When LaHfAu2Ga2 (P-6m2) is calculated with HSE (remark: doubtful: it includes the strain energy of another functional's geometry), the formation energy from the elements is -0.7 eV per atom.